SrLaGaO4 [I4mm], Si substituting for Ga, 1 in 5
functional: revTPSS
remark: doubtful: it includes the strain energy of another functional's geometry
substitution energy: -0.80 eV